Simulation summary

compound	space group	system	theory	remark	result
beta-Ga2O3	C2/m	Hf on Ga's site next to a vacancy of Ga, on the Ga site with 4 O neighbours at a mean 1.84 Å and the Ga site with 4 O neighbours at a mean 1.84 Å, net spin 1 μB at charge -1 and 0 μB at charge -2, in a metastable form at charge -2	r²SCAN + one-dimensional multiphonon theory with HSE06 coupling	it has rearranged away from the named sites; one charge is never the lowest (negative U); such values missed their lab check badly, and real capture can be far faster	electron capture cross-section σn at 300 K via direct multiphonon emission, defect charge q = -1 before capture 9.1e-19 cm²
quartz-type GeO2	-	Ge-site B (B_Ge), spin magnetic moments of 2 and 1 μB in charge states +1 and 0, respectively, metastable in charge state +1	HSE06 + one-dimensional multiphonon theory	the same atoms are lower as another defect; from an extrapolated curve; such values missed their lab check badly, and real capture can be far faster	direct MPE hole capture cross section at 300 K (initial charge 0) 1.1e-16 cm²; direct MPE hole capture cross section at 150 K (initial charge 0) 2.3e-17 cm²; direct MPE hole capture cross section at 450 K (initial charge 0) 2.8e-16 cm²; nonradiative hole capture coefficient at 300 K, direct multiphonon emission, for a centre initially in charge state 0 4.1e-10 cm³/s; activation energy of the hole capture cross section near 300 K for charge state 0 0.06 eV
4H-SiC	-	complex formed by Si-site Al and an interstitial F atom (Al_Si–F_i), Si_h site, net magnetic moment 1 μB when the charge is -1 and 0 μB when it is -2	r²SCAN + one-dimensional multiphonon theory with HSE06 coupling	one charge is never the lowest (negative U); the pair isn't bound at some charges; the carrier changes its orbital on the way; such values missed their lab check badly, and real capture can be far faster	electron capture cross-section σn at 300 K via direct multiphonon emission, defect charge q = -1 before capture 2.8e-19 cm²
monoclinic ZrO2	-	O-site N (N_O), O sublattice position coordinated by 3 Zr atoms, mean separation 2.09 Å, total spin magnetization 1 μB (charge state 0), 0 μB (charge state -1), metastable state of the -1 defect	r²SCAN + one-dimensional multiphonon theory with HSE06 coupling	one charge is never the lowest (negative U); the host also self-traps holes; from an extrapolated curve; other routes probably dominate; near or past the s-wave limit, so it only shows fast capture; such values missed their lab check badly, and real capture can be far faster	direct MPE hole capture cross section at 300 K (initial charge -1) 1.8e-13 cm²
wurtzite ZnO	-	Zn-site Co (Co_Zn), M_tot = 4 μ_B at q = +1, M_tot = 3 μ_B at q = 0	HSE06 + one-dimensional multiphonon theory	other routes probably dominate; depends on where the coupling is taken; such values missed their lab check badly, and real capture can be far faster	electron capture cross-section σn at 300 K via direct multiphonon emission, defect charge q = +1 before capture 2.7e-18 cm²; electron capture cross-section σn at 150 K via direct multiphonon emission, defect charge q = +1 before capture 4.2e-18 cm²; electron capture cross-section σn at 450 K via direct multiphonon emission, defect charge q = +1 before capture 2.5e-18 cm²; electron trapping coefficient at 300 K via direct multiphonon emission, trap charge state +1 prior to capture 6.4e-11 cm³/s; thermal activation energy of σn near 300 K, electron capture at q = +1 -0.01 eV
diamond cubic Si	Fd-3m	Ge on Si's site next to N on Si's site, net spin 1 μB at charge 0 and 0 μB at charge -1	r²SCAN + one-dimensional multiphonon theory with HSE06 coupling	such values missed their lab check badly, and real capture can be far faster	electron capture cross-section σn at 300 K via direct multiphonon emission, defect charge q = 0 before capture 3.2e-14 cm²
zinc-blende GaAs	-	Ga-site Pd (Pd_Ga), M_tot = 3 μ_B at q = 0, M_tot = 2 μ_B at q = -1	DD-r²SCAN + one-dimensional multiphonon theory with HSE06 coupling	the spin is unsure; from an extrapolated curve; other routes probably dominate; such values missed their lab check badly, and real capture can be far faster	electron capture cross-section σn at 300 K via direct multiphonon emission, defect charge q = 0 before capture 1.7e-24 cm²; direct MPE hole capture cross section at 300 K (initial charge -1) 3.1e-19 cm²
C	Fd-3m	Al on C's site next to interstitial H, net spin 1 μB at charge -1 and 0 μB at charge -2	HISS + one-dimensional multiphonon theory with HSE06 coupling	the pair isn't bound at some charges; such values missed their lab check badly, and real capture can be far faster	electron capture cross-section σn at 300 K via direct multiphonon emission, defect charge q = -1 before capture 2e-19 cm²
zinc-blende InP	F-43m	P on In's site, net spin 0 μB at charge +2 and 1 μB at charge +1	HSE06 + one-dimensional multiphonon theory	from an extrapolated curve; near or past the s-wave limit, so it only shows fast capture; depends on where the coupling is taken; such values missed their lab check badly, and real capture can be far faster	electron capture cross-section σn at 300 K via direct multiphonon emission, defect charge q = +2 before capture 2.4e-12 cm²; electron capture cross-section σn at 150 K via direct multiphonon emission, defect charge q = +2 before capture 4e-12 cm²; electron capture cross-section σn at 450 K via direct multiphonon emission, defect charge q = +2 before capture 1.7e-12 cm²; electron trapping coefficient at 300 K via direct multiphonon emission, trap charge state +2 prior to capture 0.00010 cm³/s; thermal activation energy of σn near 300 K, electron capture at q = +2 -0.02 eV
wurtzite AlN	P63mc	interstitial O, net spin 1 μB at charge -1 and 0 μB at charge -2, in a metastable form at charge -2	r²SCAN + one-dimensional multiphonon theory with HSE06 coupling	one charge is never the lowest (negative U); one vibration describes it poorly; depends on where the coupling is taken; such values missed their lab check badly, and real capture can be far faster	electron capture cross-section σn at 300 K via direct multiphonon emission, defect charge q = -1 before capture 7.6e-18 cm²
B1 MgO	-	Mg-site Na (Na_Mg), M_tot = 1 μ_B at q = 0, M_tot = 0 μ_B at q = -1	HSE06 + one-dimensional multiphonon theory	from an extrapolated curve; near or past the s-wave limit, so it only shows fast capture; such values missed their lab check badly, and real capture can be far faster	direct MPE hole capture cross section at 300 K (initial charge -1) 3.3e-14 cm²; direct MPE hole capture cross section at 150 K (initial charge -1) 4.5e-14 cm²; direct MPE hole capture cross section at 450 K (initial charge -1) 3.6e-14 cm²; nonradiative hole capture coefficient at 300 K, direct multiphonon emission, for a centre initially in charge state -1 2.6e-07 cm³/s; activation energy of the hole capture cross section near 300 K for charge state -1 0.00 eV
tetragonal SrTiO3	I4/mcm	Ir on Ti's site, net spin 1 μB at charge 0 and 0 μB at charge -1	HSE06 + one-dimensional multiphonon theory	the carrier changes its orbital on the way; depends on the cell's size; may include a distortion of the host itself; such values missed their lab check badly, and real capture can be far faster	electron capture cross-section σn at 300 K via direct multiphonon emission, defect charge q = 0 before capture 8e-17 cm²; electron capture cross-section σn at 150 K via direct multiphonon emission, defect charge q = 0 before capture 6.7e-17 cm²; electron capture cross-section σn at 450 K via direct multiphonon emission, defect charge q = 0 before capture 1.2e-16 cm²; electron trapping coefficient at 300 K via direct multiphonon emission, trap charge state 0 prior to capture 9.2e-10 cm³/s; thermal activation energy of σn near 300 K, electron capture at q = 0 0.02 eV